Calculated properties

With r2SCAN, we obtain for a cubic Mg-La-Ag-In compound MgLaAgIn(110) slab [F$\bar{4}$3m] (12.9 Å film) an electronic DOS in a window of about ±0.2 eV centered on the Fermi energy of 0.521 states/eV per atom.
Calculations on orthorhombic sodium oxide (NaO$_3$) [Imm2] with HSE03 yield an electronic DOS in a window of about ±0.2 eV centered on the Fermi energy of 0.253 states/eV per atom and a mean Fermi speed of 2.963 10⁵ m/s.
With LDA (VWN), we obtain for a 2D form of tetragonal niobium telluride (Nb$_2$Te) [P4/nmm] (2 layers) an electronic DOS in a window of about ±0.2 eV centered on the Fermi energy of 0.732 states/eV per atom.
With HSE12, we obtain for a thin film exposing the (001) face of terbium scandium germanide (TbScGe) (about 8 Å thick, with Y for the outermost Tb) an electronic DOS in a window of about ±0.2 eV centered on the Fermi energy of 0.803 states/eV per atom.
With mBEEF, we obtain for a tetragonal La$_5$Se$_4$S(110) slab [I4/mmm] (12.0 Å film) an electronic DOS in a window of about ±0.2 eV centered on the Fermi energy of 0.626 states/eV per atom.
With HSE06, we obtain for MnP-type FeAs (remark: not the ground state) an electronic DOS in a window of about ±0.2 eV centered on the Fermi energy of 0.347 states/eV per atom, a spin polarization P close to the Fermi level of -8.84 % and a highest spin moment of any atom of 2.245 μ_B. As measured, it has an ordered moment of 0.5 μB (MnP type, for Fe, double-helical spin order).
Calculations on a monoclinic V-Mo compound V$_5$Mo(010) slab [C2/m] (8.5 Å film) with PBEsol yield an electronic DOS in a window of about ±0.2 eV centered on the Fermi energy of 1.332 states/eV per atom.
With PBEsol, we obtain for an orthorhombic Zr-Co-Sn compound Zr$_2$Co$_2$Sn(110) slab [Cmmm] (14.9 Å film) an electronic DOS in a window of about ±0.2 eV centered on the Fermi energy of 0.999 states/eV per atom.
With r2SCAN, we obtain for the (101) surface of Ir8Pt [I4/mmm] (6.9 Å film) an electronic DOS in a window of about ±0.2 eV centered on the Fermi energy of 1.304 states/eV per atom.
With HSEsol, we obtain for tetragonal strontium bismuth fluoride (Sr$_2$BiF$_2$) [I4/mmm] an electronic DOS in a window of about ±0.2 eV centered on the Fermi energy of 0.130 states/eV per atom.
With v2-sregTM, we obtain for a thin film exposing the (100) face of Ti-Pt compound TiPt$_5$ (about 10 Å thick, with Ir for the outermost Pt) an electronic DOS in a window of about ±0.2 eV centered on the Fermi energy of 1.148 states/eV per atom.
With HSE06, we obtain for a thin film exposing the (001) face of Au-In compound Au$_3$In (about 10 Å thick, with Al for the outermost In) (remark: doubtful) an electronic DOS in a window of about ±0.2 eV centered on the Fermi energy of 0.279 states/eV per atom.
With r2SCAN+rVV10, we obtain for the (100) surface of Ni2InSn2 [Pmmn] (4.4 Å film) an electronic DOS in a window of about ±0.2 eV centered on the Fermi energy of 0.619 states/eV per atom.
With PBEsol, we obtain for a MAX-phase AlHf$_2$C(11$\bar{2}$0) slab (4.9 Å film) an electronic DOS in a window of about ±0.2 eV centered on the Fermi energy of 0.802 states/eV per atom.
With v2-sregTM, we obtain for the (001) surface of Ti2ZnO [Cmcm] (4.1 Å film) an electronic DOS in a window of about ±0.2 eV centered on the Fermi energy of 0.932 states/eV per atom.
Calculations on a thin film exposing the (001) face of Ca-Pd-In compound CaPdIn$_2$ (about 8 Å thick, with Sn for the outermost In) with LDA (VWN) yield an electronic DOS in a window of about ±0.2 eV centered on the Fermi energy of 0.755 states/eV per atom.
Calculations on the (100) surface plane of tetragonal rhodium palladium arsenide (RhPdAs) [P4/nmm] (9.6 Å film) with PBEsol yield an electronic DOS in a window of about ±0.2 eV centered on the Fermi energy of 0.488 states/eV per atom.
With optPBE-vdW, we obtain for SrYSb [I4/mmm] an electronic DOS in a window of about ±0.2 eV centered on the Fermi energy of 1.157 states/eV per atom.
Calculations on PbFCl-type CeOCl with PBEsol+SOC yield an electronic DOS in a window of about ±0.2 eV centered on the Fermi energy of 2.664 states/eV per atom, a highest spin moment of any atom of 0.878 μ_B and a largest single-atom μ$_{orb}$ (magnitude) of 1.098 μ_B.
With r2SCAN, we obtain for the (11$\bar{2}$0) surface plane of trigonal yttrium bismuth sulfide (Y$_3$Bi$_2$S) [P$\bar{3}$m1] (8.4 Å film) an electronic DOS in a window of about ±0.2 eV centered on the Fermi energy of 0.356 states/eV per atom.
With optB88-vdW, we obtain for the (001) surface plane of cubic strontium phosphide (Sr$_2$P) [Fd$\bar{3}$m] (9.3 Å film) an electronic DOS in a window of about ±0.2 eV centered on the Fermi energy of 0.571 states/eV per atom.
With HSE06, we obtain for the (001) surface of Ba2TaO4 [I4/mmm] (6.6 Å film) an electronic DOS in a window of about ±0.2 eV centered on the Fermi energy of 0.270 states/eV per atom.
Calculations on rhombohedral Fe-Co-Pd compound FeCo$_5$Pd [R3m] with r2SCAN yield an electronic DOS in a window of about ±0.2 eV centered on the Fermi energy of 0.863 states/eV per atom, a spin polarization P close to the Fermi level of -69.15 % and a highest spin moment of any atom of 2.760 μ_B.
With HSE06, we obtain for the (11$\bar{2}$0) surface plane of rhombohedral zirconium niobium carbide (Zr$_2$Nb$_2$C$_3$) [R$\bar{3}$m] (6.4 Å film) an electronic DOS in a window of about ±0.2 eV centered on the Fermi energy of 0.502 states/eV per atom.
Calculations on a thin film exposing the (100) face of Pt-Ni compound Pt$_4$Ni$_5$ (about 8 Å thick ({110} on the underlying cubic axes), with Cu for the outermost Ni) with optPBE-vdW yield an electronic DOS in a window of about ±0.2 eV centered on the Fermi energy of 1.495 states/eV per atom, a spin polarization P close to the Fermi level of -29.52 % and a highest spin moment of any atom of 0.469 μ_B.
With PBEsol+D3, we obtain for the (110) surface plane of tetragonal silver zinc telluride (AgZnTe$_2$) [I$\bar{4}$2d] (4.4 Å film) an electronic DOS in a window of about ±0.2 eV centered on the Fermi energy of 1.085 states/eV per atom.
Calculations on a hexagonal Ca-Ir-Sn compound CaIrSn(10$\bar{1}$0) slab [P$\bar{6}$2m] (18.6 Å film) with r2SCAN+SOC yield an electronic DOS in a window of about ±0.2 eV centered on the Fermi energy of 0.454 states/eV per atom.
With HSE06, we obtain for the (010) surface of MnPt2Zn8 [Immm] (7.0 Å film) (remark: not the ground state) an electronic DOS in a window of about ±0.2 eV centered on the Fermi energy of 0.287 states/eV per atom, a spin polarization P close to the Fermi level of -7.06 % and a highest spin moment of any atom of 4.355 μ_B.
Calculations on the (111) surface plane of cubic hafnium zirconium nitride (Hf$_6$Zr$_2$N) [Fm$\bar{3}$m] (15.4 Å film) with r2SCAN+SOC yield an electronic DOS in a window of about ±0.2 eV centered on the Fermi energy of 1.170 states/eV per atom.
Calculations on a tetragonal Co-Ga-Al compound Co$_5$GaAl$_4$(110) slab [P4/mmm] (6.0 Å film) with PBEsol yield an electronic DOS in a window of about ±0.2 eV centered on the Fermi energy of 0.905 states/eV per atom.
With HISS, we obtain for the (100) surface plane of orthorhombic scandium iron carbide (Sc$_3$FeC$_4$) [Immm] (5.0 Å film) an electronic DOS in a window of about ±0.2 eV centered on the Fermi energy of 0.182 states/eV per atom, a spin polarization P close to the Fermi level of 68.55 % and a highest spin moment of any atom of 3.163 μ_B.
With BEEF-vdW, we obtain for a hexagonal Ru-Co-Ni compound RuCoNi$_2$(11$\bar{2}$0) slab [P$\bar{6}$m2] (5.1 Å film) an electronic DOS in a window of about ±0.2 eV centered on the Fermi energy of 1.561 states/eV per atom, a spin polarization P close to the Fermi level of -39.82 % and a highest spin moment of any atom of 1.916 μ_B.